[r2SCAN] CaLaCuSe₂S (space group Cmcm, no. 63): elastic stiffness C44 = 13.3 GPa, elastic stiffness C55 = 31.4 GPa, elastic stiffness C66 = 31.0 GPa
[r2SCAN] Pd₄Cu₃Zn₂ (space group P3̄m1, no. 164): unscreened Drude plasma frequency ħω_p = 6.38 eV, minimum Drude plasma frequency over polarization directions = 6.03 eV, plasmonic quality factor −ε1/ε2 at 633 nm = 0.74, solar absorptance of an opaque sample = 32 %, luminous transmittance T_lum for a 10 nm thin film = 31 %, spectral width of the indefinite-permittivity range = 0.00 eV
[r2SCAN] TaPt₉Cu₂ (space group P4/mmm, no. 123): reflectivity at 450 nm = 63 %, reflectivity at 550 nm = 68 %, reflectivity at 633 nm = 67 %, reflectivity at 650 nm = 67 %
[r2SCAN] LiReF₆ (space group R3̄, no. 148): magnetic moment = 0.25 μB/atom
[r2SCAN+rVV10] Ba₂Ce₃S₈ (space group C2/m, no. 12): band center ε_3p − E_VBM of occupied S states = -1.19 eV
[r2SCAN] ScRu₂In (space group Fm3̄m, no. 225): Sc 3d orbital occupancy per atom = 1.8, normalized first moment of the occupied Sc 3d projected density of states about EF = -1.88 eV, Ru 4d orbital occupancy per atom = 7.5, normalized first moment of the occupied Ru 4d projected density of states about EF = -1.56 eV, In 5s orbital occupancy per atom = 1.1, normalized first moment of the occupied In 5s projected density of states about EF = -6.30 eV
[r2SCAN] SrAgF6 (space group P-1): average Ag Bader charge = 1.78 e, average Sr Bader charge = 1.78 e, average F Bader charge = -0.59 e
[r2SCAN] Sr₃Pd₃In₈ (space group Immm, no. 71): cell volume per atom = 25.2 A^3/atom